Calculations on Nd3CuGeS7(10-10) surface (P63) (S-terminated, with S and Nd beneath) with DFT-r2SCAN (remark: 4f levels left out) yield a directionally averaged tensile surface stress of 0.9 N/m. With r2SCAN+rVV10, we obtain for Sr2ZnBi2(110) surface (Ibam) (Sr-terminated, with Bi beneath) a directionally averaged tensile surface stress of 0.2 N/m. With DFT-r2SCAN, we obtain for ZrFeSi(101) surface (Pnma) (ZrSi-terminated, with Zr beneath) a directionally averaged tensile surface stress of 0.6 N/m. Calculations on SnC2O4(20-3) surface (C2/c) (O-terminated, with C beneath) with r2SCAN+rVV10 yield a directionally averaged tensile surface stress of 0.4 N/m.